reaction ZrF4* + H* → ZrF3* + HF* on Al-terminated D023-ZrAl3(110)
functional: harmonic transition-state theory on r2SCAN+rVV10//rev-vdW-DF2
remark: the same calculation in rev-vdW-DF2 missed its lab check on barriers; a lower minimum lies just before the saddle
log10 of the forward rate coefficient in s⁻¹ per surface site at 200 °C, for unit coverages of the reactants: -20.8
log10 of the forward rate coefficient in s⁻¹ per surface site at 300 °C, for unit coverages of the reactants: -14.6
log10 of the forward rate coefficient in s⁻¹ per surface site at 400 °C, for unit coverages of the reactants: -10.3

Co(0001) (clean surface), C atom (bonded to 3 H and C; one of 3 alike) of intact adsorbed NEt3, surface coverage 1.19 nm⁻²
functional: PBEsol ΔSCF on r2SCAN+rVV10 geometries
remark: not checked against measurements; the hole is probably overscreened in this small cell
core-level C 1s binding-energy shift (relative to C bonded to 3 H and C in gaseous NEt3, after adding the adsorbate-free surface's work function): -0.65 eV

bare hexagonal La2O3(0001), etch step CH3F(g) → CH3 (on 1 O) + F (on 3 La), with the surface's La-O formed (CH3F breaking its C-F bond), 1.20 nm² slab model
functional: r2SCAN+rVV10
change in the slab's outward dipole per simulation cell from the unreacted surface to the products before desorption: 0.07 e Å

intermediate in the aqueous cleavage of the Si-N bond of Si(OH)3-NHSiH3 (a cluster model of silicon nitride) by HF, no further explicit waters, etchant at 1 mol/L, associative path; at this point: adduct
functional: B3LYP-D4/C-PCM
Si-N bond distance (bond to the leaving group): 1.982 angstrom
new-bond length d(Si–F): 1.706 angstrom
angle subtended at the central atom by the added group and the leaving group: 179 °

adsorbed Fe cluster of size n = 3 on an isolated MoS2 monolayer with a 1/16 fraction of S vacancies in its top S plane, minimum-energy configuration found, non-reacted with the surface
functional: GGA-PBEsol
remark: the same calculation in r2SCAN+rVV10 missed its lab check; each separated part has a vacancy of its own; rests on an intact structure that is metastable against reacting with the surface; a cluster changed between flat and heaped in this method
binding energy per atom relative to isolated adatoms (positive = bound): 0.01 eV
binding energy of one atom to the rest of the adsorbed cluster, relative to an isolated adatom (positive if bound): 0.41 eV

4H-SiC [P63mc], S on C's site next to interstitial O, 4H polytype, charge +1, spin 1/2, on the quasi-cubic site of C, about C1 symmetry, nucleus: Si with 4 C at 1.81 to 1.89 Å, 1.81 Å from the atom with the most spin
functional: DD-PBE0 on HSE06 geometries
remark: this charge is never the stable one
spin density integrated over the atom's Voronoi cell: 0.018 electrons

Ge-I, nitrogen on a lattice site paired with silicon on a lattice site (N_Ge–Si_Ge), at the measured lattice, charge 0, spin 1/2, about Cs symmetry, nucleus: Ge with 4 Ge at 2.45 Å, 6.17 Å from the atom with the most spin, mean of 2 alike
functional: HSE
remark: the isotropic part lacks core polarization
isotropic hyperfine coupling A_iso of the ⁷³Ge nucleus: -7.92 MHz
uniaxial part (A∥ − A_iso)/2 of the Ge-73 hyperfine tensor: -1.09 MHz

O-vacancy hopping along the (100) twin boundary in monoclinic ZrO2, q = 0 e
functional: r²SCAN
remark: this method missed its lab check; a carrier is delocalized, so it depends on the cell's size
migration energy along [010]: 2.72 eV

wurtzite GaN [P63mc], As on N's site next to a vacancy of N, net spin 1 μB at charge +2 and 0 μB at charge +1
functional: HISS
remark: one charge is never the lowest (negative U); this method missed its lab check
transition level ε(+/2+) measured from the VBM: 0.87 eV
transition level ε(+/2+) measured down from the CBM: 3.19 eV

hydroxylated α-Al2O3(0001) (15.3 bridging OH/nm²), band of the O-H stretch of hydrogen-bonded OH bonded to two Al (the lower in wavenumber of 2 such; one mode per cell) at the reacting site after the step O-H* + SiPh(OMe)3 → O-SiPh(OMe)2* + MeOH, A_cell = 1.4 nm²
functional: r2SCAN+rVV10
remark: such values missed their lab check in r2SCAN+rVV10; the product may have lower forms; rough for a hydrogen-bonded group
anharmonicity-corrected wavenumber (Morse model): 3382 cm^-1

bulk PdCl2 crystal [Pnnm], etch reaction PdCl2(s) + 2 PMe3(g) → PdCl2(PMe3)2(g)
functional: HSE06-D3(BJ)//r2SCAN+rVV10
remark: only r2SCAN+rVV10 has a lab check's verdict
energy change of the overall reaction per etched atom: -2.10 eV

Si [Fd-3m], interstitial Ca at the 90° Shockley partial, Burgers vector 1/6⟨112⟩, line along ⟨110⟩, glide plane (111), core structure: glide set, with the double-period reconstruction, one defect per 15.4 Å of line
functional: HSE06 on r2SCAN geometries
remark: the same calculation in r2SCAN missed its lab check
defect–dislocation interaction energy, attraction counted as positive, Fermi energy 0.09 eV above the valence band edge: 2.03 eV
defect–dislocation interaction energy, attraction counted as positive, Fermi energy 0.97 eV above the valence band edge: 2.07 eV

low-cristobalite SiO2(101) (single-silanol coverage: 4.9 nm⁻²), band of the symmetric C-H stretch of CH3 bonded to Al (2 modes per cell) at the reacting site after the step Hf-O-H* + AlMe3 → Hf-O-AlMe2* + CH4 (earlier: HfCl4 binds at O-H and loses Cl as HCl, then H2O replaces the grafted group's Cl with OH, releasing HCl (three times)), A_cell = 1.6 nm²
functional: GGA-PBEsol
remark: the product may have lower forms
average interatomic distance in the bonds that stretch: 1.106 angstrom

solid Ga2(C5H4N)2(Me)4 (C5H4N has SMILES [c-]1ccccn1), molecular crystal, space group C2/c, 4 formula units per primitive cell, an ordered model of a disordered crystal
functional: r2SCAN+rVV10//rev-vdW-DF2
remark: the same calculation in rev-vdW-DF2 missed its lab check on differences between like compounds; melting and decomposition are ignored
log₁₀[p_vap(25 °C)/Pa]: -4.1
log₁₀[p_vap(100 °C)/Pa]: 0.0
log₁₀[p_vap(150 °C)/Pa]: 2.0
log₁₀[p_vap(200 °C)/Pa]: 3.5
temperature giving 1 Torr saturation vapor pressure over the solid: 428 K

interstitial Co in amorphous MgAl2O4, q = +1, midgap Fermi level, mean over the most stable site in each supercell
functional: PBEsol on r2SCAN geometries
remark: not checked against measurements; a learned potential made the glass
insertion energy relative to bulk Co: 2.39 eV
solution energy relative to a free cobalt atom: -3.43 eV

diffusion of the pair of substitutional Mn and a vacancy on Al sites along the Σ3 (111)[1-10] symmetric tilt grain boundary in CsCl-type RhAl
functional: RPBE
remark: not checked against measurements
segregation energy relative to the same defect in bulk RhAl (negative = favourable): -0.75 eV

cubic Y2O3 [Ia-3], substitutional aluminum impurity at the yttrium site (Al_Y), charge -1, spin 1/2, on the Y site with 6 O at a mean 2.28 Å, about C1 symmetry, nucleus: O with 4 Y at 2.21 to 2.37 Å, 2.37 Å from the atom with the most spin
functional: r2SCAN on HSE06 geometries
remark: in a test radical the isotropic part was over 25% off the all-electron value
¹⁷O A_iso: -17.6 MHz
axial component of the ¹⁷O hyperfine tensor, (A∥ − A_iso)/2: -3.09 MHz

amorphous In-Ga oxide (In:Ga = 2:1), Ga atom (bonded to 4 O at 1.76 to 1.95 Å), defect-free, quenched sample 7
functional: r²SCAN
remark: such values missed their lab check; a learned potential made the glass
NQCC C_Q for Ga-71: -26.8 MHz
EFG asymmetry parameter η: 0.88

fluorite CaF2, argon interstitial (Ar_i), ground-state configuration along the migration path
functional: HSE
remark: not checked against measurements
diagonal component of the isotropic elastic dipole tensor, P11 = P22 = P33 (charge state 0, positive for lattice expansion): 11.7 eV

C on O's site with added F near the interface of amorphous Al2O3 on amorphous InGaZnO4, 1.2 Å into the amorphous InGaZnO4 from interface 1
functional: HISS
remark: one site in one model; shallow levels aren't counted; a nearby site is lower; a lower state of another sort isn't counted; includes a wider rearrangement of the stack; its depth differs with its charge
lowest-formation-energy charge state with the Fermi level at the valence band edge of amorphous InGaZnO4: 5 e
q(EF = E_CBM), a-InGaZnO4: 3 e

gallium zinc oxide (amorphous, 1 Ga per 5 Zn), O atom (bonded to 1 Ga and 2 Zn; 3.53 Å from the defect) at an O vacancy holding one H (charge +1; as H on metal; the missing O was bonded to 2 Ga and 1 Zn; nearest metals Ga at 1.9 Å, Ga at 2.0 Å, Zn at 2.6 Å, Zn at 3.0 Å and Zn at 3.4 Å)
functional: HSE06 on r2SCAN geometries
remark: such values missed their lab check; a learned potential made the glass
¹⁷O quadrupolar coupling constant C_Q: 5.81 MHz

reaction NiCp(NO)* → Ni(NO)* + (Cp)* on Si-terminated NiSi2(111) precovered with 5.2 CH3 per nm², lateral cell area: 1.15 nm²
functional: harmonic transition-state theory on optB88-vdW//rev-vdW-DF2
remark: the same calculation in rev-vdW-DF2 missed its lab check on clean surfaces' barriers; may be too fast, as any rise to the separated fragments isn't counted
base-10 logarithm of the forward reaction rate constant in s⁻¹ at 200 °C: 0.8
base-10 logarithm of the forward reaction rate constant in s⁻¹ at 300 °C: 3.0
base-10 logarithm of the forward reaction rate constant in s⁻¹ at 400 °C: 4.6
log10 of the reactive sticking coefficient at 300 °C, neglecting site blocking by the layer: -4.4

Ir [Fm-3m], brittle cleavage along a (111) sheet of P solutes occupying Ir lattice sites, P coverage 3.91 atoms nm⁻² or 1 per 4 primitive 1×1 cells, no net cell charge, cleavage through a 2.22 Å interlayer gap
functional: RPBE on rescaled r2SCAN geometries
remark: not checked against measurements
relaxed cleavage energy (sum over both faces): 3.37 J/m^2

Rh2Si [Pnma], (100) cleavage, Co2Si prototype, lattice parameters b < a < c, cut across a 0.72 Å interplanar gap, each side ending in Rh
functional: r²SCAN
normal traction Tn at rigid opening δ = 1.4 Å: 19.0 GPa
normal traction Tn at rigid opening δ = 1.9 Å: 11.4 GPa
normal traction Tn at rigid opening δ = 2.6 Å: 4.84 GPa
normal traction Tn at rigid opening δ = 3.6 Å: 1.25 GPa

polar orthorhombic (Pca21) Hf0.5Zr0.5O2 with La on 6.25% of the cation sites and H on 3.12% of the anion sites, stress-free, one quasi-random Hf15Zr15La2O62H2 cell, uniform polarization reversal through the tetragonal structure
functional: HSE06 on r2SCAN+rVV10 geometries
remark: not checked against measurements
switching barrier Eb: 61.2 meV per formula unit

Ru(0001) (clean surface), C atom (bonded to H and 2 C, and to 2 Ru of the surface; one of 2 alike) of intact adsorbed (2,4-dimethylpentadienyl)(ethylcyclopentadienyl)ruthenium, surface coverage 0.99 nm⁻²
functional: RPBE ΔSCF on r2SCAN+rVV10 geometries
remark: not checked against measurements; partly dissociated, with a bond stretched by over 18%
core-level C 1s binding-energy shift (relative to C bonded to H, 2 C and Ru in gaseous Ru(EtCp)(dmpd), a mean over 2 such atoms, after adding the adsorbate-free surface's work function): -0.21 eV

amorphous mixed oxide of indium, gallium and zinc in the atomic proportions 2:1:3, O atom (bonded to 2 In and 2 Zn; 2.66 Å from the defect) at an O vacancy holding two H (charge 0; as two H on metals; the missing O was bonded to 3 In and 1 Zn; nearest metals In at 2.0 Å, Zn at 2.3 Å, In at 2.5 Å, In at 2.5 Å and Zn at 2.6 Å)
functional: HSE06 on r2SCAN geometries
remark: such values missed their lab check; a learned potential made the glass
¹⁷O quadrupolar coupling constant C_Q: 1.41 MHz

antipolar Pbca HfO2 (001) slab in vacuum (6 cation layers), orientation given for a 10.0 × 5.2 × 5.0 Å bulk cell, uncapped, yttrium doping in the outermost cation plane, 2 Y in place of Hf with 1 oxygen vacancy per 52 Å² cell
functional: one-shot HSE06 on r2SCAN+rVV10 orbitals and geometries
remark: the same calculation in r2SCAN+rVV10 missed its lab check; includes a rearrangement of a face with the dopants in the middle
segregation energy ΔE_seg (zero for Y at the film centre, negative = more stable): -0.557 eV per Y

reaction H2O2 + Al(NH2)2(NH3)(NHAl(NH2)2(NH3)) → Al(NH2)2(NH3)(OOH) + Al(NH2)3(NH3) in aqueous solution, 1 M in pure H2O, no dissociation, no explicit solvent waters
functional: LC-ωPBE-D3(BJ)/SMD//B3LYP-D4
remark: checked against only a few measurements
reaction free energy at 25 °C: -39.2 kJ/mol

sinoite (Si2N2O), substitutional carbon impurity at the nitrogen site paired with a substitutional carbon impurity at the nitrogen site (C_N–C_N), charge -1, spin 1/2, about C1 symmetry, nucleus: Si with 1 O at 1.64 Å, 2 N at 1.72 to 1.73 Å and 1 C at 1.79 Å, 1.79 Å from the atom with the most spin
functional: r2SCAN on HSE06 geometries
spin density integrated over the atom's Voronoi cell: 0.017 electrons

Al3Pd2 [P-3m1], N substituting for Pd in an off-center position
functional: GGA-PBEsol
remark: not checked against measurements; a lower pair with a displaced host atom isn't counted
relative formation energy of N (most stable site = 0) under extreme Pd-rich conditions, at which a native defect forms at no energy cost: 0.34 eV

N2 on the (110) surface of molybdenum precovered with 8.9 chlorine atoms per nm², lateral cell area: 1.12 nm²
functional: rev-vdW-DF2
net Bader charge of the adsorbate: -0.01 e
change in surface work function after adsorption: -0.01 eV
highest harmonic vibrational frequency of the adsorbate: 2349 cm^-1